Formula & Space group & Case & Functional & Remark & Result \\
\hline
MoS$_3$SeTe$_2$W$_2$ & Cm & - & DFT (LDA) & doubtful: it includes the strain energy of another functional's geometry & mixing energy relative to W$_2$MoS$_4$Te$_2$ and W$_2$MoSe$_4$Te$_2$ in the Cm structure -8.622 meV per atom \\
Ga3NPSb & P3m1 & (11-20) surface, 7.5 Å film & r2SCAN+SOC & - & electron affinity χ 4.32 eV \\
Se$_4$SnZr & P2/c & isolated sheet, 1 layer & r2SCAN+D3(BJ) & - & cleavage energy 0.30 J/m2 \\
C15 Cr$_2$Nb & Fd-3m & Na$_{Cr}$, 1 in 16 & DFT (LDA) & doubtful: it includes the strain energy of another functional's geometry & substitution energy E$_{sub}$ 4.15 eV \\
CaSeO3 & P21/c & H substituting for O (site 2 of 3), 1 in 24 & DFT-PBEsol & - & net spin magnetisation per cell 1 Bohr magnetons; highest spin magnetic moment among all atomic sites 0.212 Bohr magnetons \\
Ta2NbB6 & P-31m & Pb substituting for Ta, 1 in 6 & BEEF-vdW & - & mean density of states in a window of roughly ±0.4 eV centred on E$_F$ 0.349 states/eV per atom \\
Cd$_4$S$_4$SeZn & R3m & - & Stillinger-Weber (force field) & - & lowest zone-centre optic mode frequency (negative when imaginary) 51.88 cm⁻¹ \\
At$_2$Cs$_2$ORb$_2$ & I4/mmm & - & PET-MAD-S 1.6 (machine-learned potential) & - & lowest zone-centre optic mode frequency (negative when imaginary) 27.75 cm⁻¹ \\
Cu$_4$GeS$_8$SiZn$_2$ & C2 & - & DFT-HSE06 & - & theoretical energy gap 2.15 eV \\
Ag$_2$GeS$_4$Sr & I222 & - & DFT-r2SCAN & - & median energy of optical transitions 5.886 eV \\
BCu2GaSe4 & Ama2 & - & PET-MAD-S 1.6 (machine-learned potential) & - & enthalpy of formation -0.34 eV atom⁻¹ \\
CuLaNiY & F-43m & (110) face, 9.8 Å film & DFT-PBEsol & - & theoretical energy gap 0.00 eV \\
CaMgYZn & F-43m & - & DFT-PBEsol & - & elastic stiffness coefficient c$_{44}$ 35.79 GPa; Poisson's ratio from the Hill-averaged bulk and shear moduli 0.256; polycrystalline longitudinal sound velocity 4.518 km s⁻¹; transverse acoustic velocity v$_T$ in polycrystalline form 2.588 km s⁻¹; Debye temperature from elastic wave velocities 292.8 K \\
GaHgITe & - & isolated sheet & DFT-HSE06 & doubtful & electron affinity χ 3.61 eV \\
AuScY$_2$ & Imm2 & (100) face, 3.6 Å film & SCAN+rVV10 & - & work function φ 3.07 eV \\
MnCo3Ni6 & P21/m & - & DFT-PBEsol & - & magnetic moment 1.19 μB per atom \\